DFT results

formula	symmetry	functional	mean Tl-site bond distance (CN = 12) [Å]
Tl₂GeBr₃Cl₂I	Cm, monoclinic	DFT (PBEsol)	3.624
Tl₃CdBi	P2₁/m, monoclinic	DFT (PBEsol)	3.437